| Crystal | Space group | Functional | Result |
|---|---|---|---|
| Ca2CrAl3 | P63/mmc, No. 194 | r2SCAN | Ca-3d N(EF) per eV per Ca atom 0.32; Cr-3d N(EF) per eV per Cr atom 0.41; Al-3p N(EF) per eV per Al atom 0.39 |
| YMgPt4 | F-43m, No. 216 | r2SCAN | Y-4d N(EF) per eV per Y atom 0.23; Pt-5d N(EF) per eV per Pt atom 0.33 |
| Ba6Au3Ge | P21/m, No. 11 | r2SCAN | Ba-5d N(EF) per eV per Ba atom 0.67; Au-5d N(EF) per eV per Au atom 0.024; Ge-4s N(EF) per eV per Ge atom 0.024; Ge-4p N(EF) per eV per Ge atom 0.66 |
| Sr5Sn2 | C2/c | r2SCAN | Sr-4d N(EF) per eV per Sr atom 0.25; Sn-5s N(EF) per eV per Sn atom 0.003; Sn-5p N(EF) per eV per Sn atom 0.15 |
| Ti2NiAl | I4/mmm, No. 139 | r2SCAN | Ti-3d N(EF) per eV per Ti atom 0.88; Ni-3d N(EF) per eV per Ni atom 0.57; Al-3p N(EF) per eV per Al atom 0.34 |
| Zr8C3ON3 | R-3m, No. 166 | r2SCAN | Zr-4d N(EF) per eV per Zr atom 0.72; C-2p N(EF) per eV per C atom 0.14; O-2p N(EF) per eV per O atom 0.12; N-2p N(EF) per eV per N atom 0.18 |
| WNi9Ga2 | P4/mmm, No. 123 | r2SCAN | W-5d N(EF) per eV per W atom 0.28; Ni-3d N(EF) per eV per Ni atom 0.25; Ga-4s N(EF) per eV per Ga atom 0.025; Ga-4p N(EF) per eV per Ga atom 0.15 |
| Ti2Pd2InGa | P-6m2 | r2SCAN | Ti-3d N(EF) per eV per Ti atom 1.09; Pd-4d N(EF) per eV per Pd atom 0.21; In-5s N(EF) per eV per In atom 0.020; In-5p N(EF) per eV per In atom 0.30; Ga-4s N(EF) per eV per Ga atom 0.031; Ga-4p N(EF) per eV per Ga atom 0.25 |
| YPd7As2 | I4/mmm, No. 139 | r2SCAN | Y-4d N(EF) per eV per Y atom 0.24; Pd-4d N(EF) per eV per Pd atom 0.31; As-4s N(EF) per eV per As atom 0.057; As-4p N(EF) per eV per As atom 0.59 |
| Nb2NiPt9 | P4/mmm | r2SCAN | Nb-4d N(EF) per eV per Nb atom 0.27; Ni-3d N(EF) per eV per Ni atom 1.53; Pt-5d N(EF) per eV per Pt atom 0.37 |
| La4Rh3Zn | Pmm2, No. 25 | r2SCAN | La-5d N(EF) per eV per La atom 0.80; La-4f N(EF) per eV per La atom 0.074; Rh-4d N(EF) per eV per Rh atom 0.21; Zn-3d N(EF) per eV per Zn atom 0.013 |
| TiS | P63/mmc, No. 194 | r2SCAN | Ti-3d N(EF) per eV per Ti atom 1.29; S-3p N(EF) per eV per S atom 0.050 |
| Ba2NiBi5 | I4mm, No. 107 | r2SCAN+rVV10 | Ba-5d N(EF) per eV per Ba atom 0.29; Ni-3d N(EF) per eV per Ni atom 0.46; Bi-6s N(EF) per eV per Bi atom 0.028; Bi-6p N(EF) per eV per Bi atom 0.47 |
| MnAgZn3 | Cmcm, No. 63 | r2SCAN | Mn-3d N(EF) per eV per Mn atom 0.41; Ag-4d N(EF) per eV per Ag atom 0.026; Zn-3d N(EF) per eV per Zn atom 0.005 |
| La2Au2Zn | C2/m, No. 12 | r2SCAN | La-5d N(EF) per eV per La atom 1.32; La-4f N(EF) per eV per La atom 0.16; Au-5d N(EF) per eV per Au atom 0.064; Zn-3d N(EF) per eV per Zn atom 0.008 |
| Rh2Be7 | Cmcm, No. 63 | r2SCAN | Rh-4d N(EF) per eV per Rh atom 0.55 |
| LaRhZnIn3 | Pmma, No. 51 | r2SCAN | La-5d N(EF) per eV per La atom 0.54; La-4f N(EF) per eV per La atom 0.075; Rh-4d N(EF) per eV per Rh atom 0.32; Zn-3d N(EF) per eV per Zn atom 0.012; In-5s N(EF) per eV per In atom 0.018; In-5p N(EF) per eV per In atom 0.29 |
| Na2SrSn4 | C2/c | r2SCAN | Sr-4d N(EF) per eV per Sr atom 0.10; Sn-5s N(EF) per eV per Sn atom 0.014; Sn-5p N(EF) per eV per Sn atom 0.094 |
| Sc5PS4 | Immm, No. 71 | r2SCAN | Sc-3d N(EF) per eV per Sc atom 0.80; P-3p N(EF) per eV per P atom 0.082; S-3p N(EF) per eV per S atom 0.064 |
| V3RhC | C2/m, No. 12 | r2SCAN | V-3d N(EF) per eV per V atom 1.10; Rh-4d N(EF) per eV per Rh atom 0.54; C-2p N(EF) per eV per C atom 0.053 |
| Y3NbN4 | Cmmm, No. 65 | r2SCAN | Y-4d N(EF) per eV per Y atom 0.19; Nb-4d N(EF) per eV per Nb atom 0.84; N-2p N(EF) per eV per N atom 0.10 |
| Ru2NbAl | P4/mmm | r2SCAN | Ru-4d N(EF) per eV per Ru atom 0.10; Nb-4d N(EF) per eV per Nb atom 0.18; Al-3p N(EF) per eV per Al atom 0.035 |
| BiHfIrO6 | P-31c, No. 163 | r2SCAN | Bi-6s N(EF) per eV per Bi atom 0.014; Bi-6p N(EF) per eV per Bi atom 0.074; Hf-5d N(EF) per eV per Hf atom 0.050; Ir-5d N(EF) per eV per Ir atom 1.31; O-2p N(EF) per eV per O atom 0.16 |
| MoRuZn | I4mm, No. 107 | r2SCAN | Mo-4d N(EF) per eV per Mo atom 0.73; Ru-4d N(EF) per eV per Ru atom 0.52; Zn-3d N(EF) per eV per Zn atom 0.023 |